Calculated properties

Formula	Space group	Case	Theory	Remark	Result
CaCdBi	I4/mmm	-	optB86b-vdW	-	atomic volume 28.0 A^3/atom
MgNi3Ag2	P-3m1	on the lattice of MgPd3Ag2	r2SCAN meta-GGA	-	softest optical mode frequency at q = 0 (negative if unstable) 58.78 cm-1
monoclinic As2CaO8Pt	C2/m	-	HSE06 hybrid DFT	-	atomic volume 13.2 A^3/atom
tetragonal Al2GeSe	I-42d	-	r2SCAN meta-GGA	-	E_form -0.44 eV atom⁻¹
monoclinic AlBa2Zn2	C2/m	-	PET-OMat-S (machine-learned potential)	-	atomic volume 30.8 A^3/atom
orthorhombic BrCaCsI3Rb	Imm2	-	DFT (PBEsol)	-	E_form -1.82 eV atom⁻¹
monoclinic AuBa2CuO4	C2/m	-	HSE06 hybrid DFT	-	polycrystalline transverse sound velocity 1.970 km s⁻¹; elastic Debye temperature θD 254.9 K
trigonal InLuO8W2	P-3m1	-	PET-MAD-S 1.6 (machine-learned potential)	without LO-TO splitting	ω_max(Γ) 965 cm-1
orthorhombic BaCu3O4	Cmmm	biaxially strained by +1% in the (010) plane	PET-OMat-S (machine-learned potential)	without LO-TO splitting	ω_max(Γ) 521 cm-1
orthorhombic AgPd3Ta6	Amm2	same cell size and shape as Ta6AgAu3	PET-OMAD-S (machine-learned potential)	without LO-TO splitting	ω_max(Γ) 169 cm-1
tetragonal As2BaMn2O	P4/mmm	-	DFT (PBEsol)	-	density 6.515 g/cm3; avg. NN distance rNN 2.398 angstrom; average nearest-neighbor distance around Mn (CN = 2) 2.009 angstrom
tetragonal BiGaGe2	I-42d	-	N12	-	E_form 0.13 eV atom⁻¹
rhombohedral Al2CNOSc	R-3m	-3% axial strain in the [11-20] direction	HSE06 hybrid DFT	-	atomic volume 10.9 A^3/atom
tetragonal Al6BGaN8	P-4m2	-	TM	doubtful	harmonic mean of the directional hole effective masses 0.642 mₑ
HfTi2N2	Immm	-	r2SCAN meta-GGA	-	mean density of states in a window of roughly ±0.2 eV centred on EF 0.387 states/eV per atom
Pt2Al	Fm-3m	-	r2SCAN meta-GGA	-	density 14.38 g/cm3; avg. NN distance rNN 2.501 angstrom; a 5.775 angstrom; ⟨dNN⟩ (Pt site, 4-fold coordination) 2.501 angstrom
trigonal AlB3P2Sb2	P3m1	-	DFT (PBEsol)	-	elastic stiffness c44 60.36 GPa; Poisson's ratio νH in the Hill approximation 0.225; empirical Vickers hardness estimate 10.79 GPa; longitudinal sound velocity vl (polycrystalline) 6.696 km s⁻¹; polycrystalline transverse sound velocity 3.987 km s⁻¹; elastic Debye temperature θD 512.5 K
monoclinic Ag2BaF8Ti	P2/m	biaxially strained by +0.75% in the (100) plane	DFT (PBEsol)	-	atomic volume 15.8 A^3/atom
B19 AuTi	-	biaxially strained by -1% in the (100) plane	r2SCAN meta-GGA	without LO-TO splitting	ω_max(Γ) 217 cm-1
hexagonal AgLaPb	P63mc	-	PET-OMAD-S (machine-learned potential)	-	softest optical mode frequency at q = 0 (negative if unstable) 65.06 cm-1
trigonal Ge2S2SnTe	P3m1	-	HSE06 hybrid DFT	doubtful: it includes the strain energy of another functional's geometry	E_form -0.14 eV atom⁻¹
cubic Cs2F6PRb	Fm-3m	same cell size and shape as Cs2RbAsF6	PET-MAD-S 1.6 (machine-learned potential)	without LO-TO splitting	ω_max(Γ) 448 cm-1
ZnSnO3	Amm2	-	HSE06 hybrid DFT	-	E_form -1.35 eV atom⁻¹
rhombohedral Br6K2RbSc	R3	-	r2SCAN+SOC	-	E_form -2.09 eV atom⁻¹